Computed values

When an O vacancy near the interface of monoclinic HfO2(001) on amorphous SiO2 (3.4 Å into the amorphous SiO2 from interface 1, at a site bonded to 2 Si) is calculated with DFT-HSE06 (remark: one site in one model; shallow levels aren't counted), the equilibrium defect charge state for E_F at the monoclinic HfO2 VBM is 2 e and the stable charge with the Fermi level at the CBM of monoclinic HfO2 is 0.00 e.